Calculated properties

Task: estimate the r2SCAN meta-GGA result for ScInN₂ (No. 166) (-3% uniaxial deformation along [0001]).
Answer: volume per atom 11.8 Å³/atom

Task: estimate the rSCAN result for TaNbN₂ (No. 156).
Answer: electronic density of states near the Fermi level (within about 0.2 eV) 0.231 states/eV per atom and mean Fermi speed 3.366 10⁵ m/s

Q: What does r2SCAN meta-GGA give for TiNb2N3 (Immm)?
A: The volume per atom is 10.3 Å³/atom.

Task: estimate the PET-OMAD-S (machine-learned potential) result for Zr₃MoN₄ (No. 65) (-0.75% uniaxial deformation along [010]).
Answer: volume per atom 11.2 Å³/atom

Task: estimate the GGA-PBE result for La₂CoAlO₆ (No. 123) (+2% (100) biaxial strain) (remark: doubtful).
Answer: electronic density of states near the Fermi level (within about 0.2 eV) 0.235 states/eV per atom

Task: estimate the GGA-PBEsol result for TaNb₂C₃ (No. 155) (+1.5% uniaxial deformation along [0001]).
Answer: lowest Γ-point phonon frequency excluding acoustic modes (imaginary reported as negative) 159.2 cm⁻¹

Q: What does GGA-PBEsol give for Ga2ScN3 (P3m1) (remark: without LO-TO splitting)?
A: The highest Γ-point phonon frequency is 688 cm⁻¹.

Task: estimate the PBE+D3(BJ) result for Mo2S3Se (P3m1) (+3.6% shear strain between [11-20] and [0001]) (remark: without LO-TO splitting).
Answer: highest Γ-point phonon frequency 462 cm⁻¹

Task: estimate the GW (G₀W₀@PBE) result for zinc-blende LiF (F-43m).
Answer: calculated direct gap E_g,dir 12.22 eV
In the lab, LiF (Fm-3m) shows a band gap of 14.0 eV (approximate value).

Q: What does DFT-LDA give for MgTe (P63/mmc) (at 4 GPa)?
A: The ΔV/V is -7.826 %.

Task: estimate the MACE-MPA-0 (machine-learned potential) result for 4H-SiC (+4.5% (0001) biaxial strain).
Answer: energy relative to the unstrained structure 71.07 meV atom⁻¹ and average of the two in-plane principal stresses (tension taken as positive) 21.67 GPa

Task: estimate the WC result for NiAs-type CrSb (P63/mmc).
Answer: magnetic moment 1.33 μB per atom

Task: estimate the revPBE result for ZrMoN2 (P4/mmm).
Answer: electronic density of states near the Fermi level (within about 0.2 eV) 0.630 states/eV per atom and mean Fermi speed 5.220 10⁵ m/s

Q: What does GGA-PBEsol give for GdPd (No. 63) (-1.5% strain along the [010] axis, no transverse cell relaxation)?
A: The magnetic moment is 3.59 μB per atom.

Q: What does GGA-PBE give for HfTi₃O₈ (No. 12)?
A: The heat of formation is -3.10 eV atom⁻¹.

Q: What does r2SCAN meta-GGA give for Ag₅Cu₂Al₅ (No. 156)?
A: The calculated band-gap energy is 0.00 eV.

Task: estimate the MACE-MPA-0 (machine-learned potential) result for BeVN2 (P63/mmc).
Answer: heat of formation -0.72 eV atom⁻¹

Q: What does rSCAN give for Ta₂Mo₂S₅Se₃ (No. 6) (remark: doubtful)?
A: The electronic density of states near the Fermi level (within about 0.4 eV) is 0.435 states/eV per atom.

Q: What does rVV10 give for AlB₃As₄ (No. 38)?
A: The crystal density is 3.560 g/cc, the nearest-neighbor distance averaged over all atoms is 2.042 Å, the unit cell dimension a is 3.548 Å, the unit-cell parameter b is 15.00 Å, the unit-cell parameter c is 12.59 Å and the mean distance between the As site and its first-shell neighbors is 2.056 Å.

Q: What does vdW-DF-cx give for SnGeO₂ (No. 36)?
A: The calculated direct gap E_g,dir is 1.798 eV.

Q: What does MACE-MPA-0 (machine-learned potential) give for La₂ScTiO₆ (No. 87)?
A: The heat of formation is -3.50 eV atom⁻¹.

Task: estimate the GGA-PBEsol result for cubic KTaO₃.
Answer: unit cell dimension a 3.985 Å, crystal density 7.032 g/cc, nearest-neighbor distance averaged over all atoms 2.158 Å, shortest K–neighbor distance in the first coordination shell 2.818 Å and longest K bond length in the first coordination shell 2.818 Å
When it is measured, a = 3.99 Å (cubic perovskite, 298 K) and the density is 7.013 g/cm³ (perovskite type, X-ray cell volume).

Q: What does GGA-PBEsol give for AgInCuSn (No. 31) (applied [100]–[010] shear of +3.6%)?
A: The nearest-neighbor distance averaged over all atoms is 2.689 Å, the shortest Sn–neighbor distance in the first coordination shell is 2.710 Å and the longest Sn bond length in the first coordination shell is 3.390 Å.

Q: What does GGA-PBE give for Li₂SbOF₅ (No. 144)?
A: The crystal density is 3.929 g/cc, the nearest-neighbor distance averaged over all atoms is 1.940 Å, the unit cell dimension a is 5.101 Å, the unit-cell parameter c is 13.88 Å and the ⟨d⟩ from the Sb site to its 6 NNs is 1.966 Å.